DFT results

crystal  system  theory  remark  result
Si(100)(2×1)-H, one H per dimer atom, with Cl substituted for H at 6.8 nm⁻²  one impact of a neutral 25 eV Ar atom, projectile launched perpendicular to the surface, aimed to miss chlorine at height 1.9 Å by 1.95 Å and silicon at depth 2.5 Å by 1.23 Å, 0 K substrate, negative depths lie above the highest host atom  r2SCAN molecular dynamics  one trajectory, not a mean  potential energy change ΔV at 1.2 fs along the trajectory -0.02 eV; potential energy change ΔV at 7.1 fs along the trajectory 0.04 eV; potential energy change ΔV at 13 fs along the trajectory 0.57 eV; potential energy change ΔV at 19.1 fs along the trajectory 2.42 eV; potential energy change ΔV at 25.5 fs along the trajectory 4.80 eV; potential energy change ΔV at 32.3 fs along the trajectory 4.15 eV
In adatom on Al(111)  -  r2SCAN+rVV10  -  dTS(ad–Al), shortest, lowest-barrier hop 2.82 Å; height above the topmost atom of the clean surface at the saddle point of the lowest-barrier hop 2.27 Å; size of the adatom's Hirshfeld spin moment at the activated state of the easiest hop 0.00 μB
Si3H8/Si-terminated NbSi2(10-12) with an I precoverage of 5.2 nm⁻²  lateral cell area: 1.53 nm²  rev-vdW-DF2  this method missed its lab check on clean surfaces; an adsorbed state may be short-lived; it may split as it lands; it binds differently on the clean surface  change in E_ads with respect to the pristine surface (positive = less strongly bound) 0.97 eV
aqueous-phase scission of the molybdenum–oxygen bond in MoO2(OH)-OMoO2OH (a molecular model for MoO3) by H2SO4  reactants plus 3 explicit H2O, preformed etchant complex conc. 1 M, incoming group attaches to the metal first  r2SCAN-D4/SMD//B3LYP-D4  this method missed its lab check; the change with temperature is unreliable; the metal has fewer neighbors than in many solids, so may react far more easily than its film; the metal may hold too few waters; ωB97M-V's barriers on metals are below measured ones; forms with a further bridge, which can be much lower, were left out  log₁₀(k_TST/s⁻¹) per bond (80 °C, [preassociated etchant] = 1 M) 5.5; log₁₀(k_TST/s⁻¹) per bond (160 °C, [preassociated etchant] = 1 M) 4.8
shorted FeCAP made of (001)-oriented Pca21 HfO2 and Mo(110) electrodes  film of 8 cation layers, bcc Mo adopting the film's in-plane lattice, abrupt interfaces, one polarization domain, polarization with cubic fluorite as the zero, top-interface outermost cations each with 1/2 O less and 1/2 N more, P oriented toward the top interface  TASK on r2SCAN+rVV10 geometries  the same calculation in HSE06 missed its lab check  electron barrier height for polarization directed away from the interface 2.27 eV; electron injection barrier at the electrode to which the polarization points 1.92 eV; p-type Schottky barrier with polarisation pointing away from the interface 3.55 eV; p-type Schottky barrier with polarisation pointing towards the interface 3.91 eV
gas-phase dissociative electron attachment e⁻ + RuH(hfac)(CO)2 → Ru(hfac)(CO)2⁻ + H  hfac: hexafluoroacetylacetonato  r2SCAN-D4//ωB97X-D3(BJ)  not checked against measurements  thermochemical onset at 0 K 0.13 eV
pristine GaAs (110) facet  C atom (in C2H6Al; bonded to 3 H and Al; C-Al 1.95 Å) of the adsorbed product of the step AlMe3 → AlMe2* + Me*, surface coverage 0.74 nm⁻²  PBEsol ΔSCF on r2SCAN+rVV10 geometries  its lab check passed, but had no case like this; the product may have lower forms  C 1s binding energy (referenced to the vacuum level of the adsorbate-free surface, calibrated to one measured line) 288.38 eV
hydroxylated monoclinic ZrO2(001), with 7.5 bridging OH per nm²  reaction O-H* + O-Ta(NMe2)4* → (O)2Ta(NMe2)3* + HNMe2 (later ligand exchange; following O-H* + Ta(NMe2)5 → O-Ta(NMe2)4* + HNMe2; the grafted Ta is bonded to two O of the surface), 1.07 nm² cell  r2SCAN+rVV10  this method missed its lab check on barriers; other bonds change too  overall activation energy (maximum energy increase from any state to any later state, including desorption) 0.65 eV
model 3 of SiO2 on polar 4H-SiC surfaces  Si atom (bonded to 2 O at 1.66 Å, 1 C at 1.89 Å and 1 Si at 2.50 Å; 1.4 Å from the defect's centre; 1.2 Å into the amorphous SiO2 from the interface at the C face (000-1) of 4H-SiC) at an O vacancy (charge 0; 1.7 Å into the amorphous SiO2 from the interface at the C face (000-1) of 4H-SiC) in a stack  r2SCAN ΔSCF on HSE06 geometries  atoms' shifts narrowly missed their lab check; one small model of the interface; the frozen core made Si's shifts 12% too large in test molecules; includes this model's interface dipole  ΔEB(Si 2p) relative to the mean EB inside the 4H-SiC without the defect 1.28 eV
(Lu, Ta) co-doped rutile TiO2 with 1 Lu and 1 Ta on Ti sites in 16 formula units  lowest-energy configuration found, relaxed to zero stress, space group Cm  r2SCAN+rVV10  not checked against measurements; the rutile cell can't hold a distortion that may lower it  maximum displacement of oxygen atoms from their ideal sites 0.22 Å
elementary step Si3H8* → SiH3SiH2SiH2* + H* on CoSi(100) (Co/Si termination, CH2CHCH2 precoverage 3.4 nm⁻²)  lateral cell area: 1.17 nm²  r2SCAN+rVV10//rev-vdW-DF2  the same calculation in rev-vdW-DF2 missed its lab check on clean surfaces' barriers; the layer rearranges into a higher form than its reference, and a lower one may exist; the slab's lower magnetic state isn't used  reverse barrier referenced to the products adsorbed separately 0.14 eV; TS energy vs. gas-phase reactant -1.99 eV
InP  (O_P + O_P) complex, charge +1, spin 1/2, about Cs symmetry, nucleus: P with 4 In at 2.56 to 2.57 Å, 6.65 Å from the atom with the most spin, mean of 2 alike  HSE06 hybrid DFT  this charge is never the stable one; the isotropic part lacks core polarization  ³¹P Fermi contact hyperfine constant 13.8 MHz; axial hyperfine parameter b of phosphorus-31 (with A∥ = a + 2b) 3.74 MHz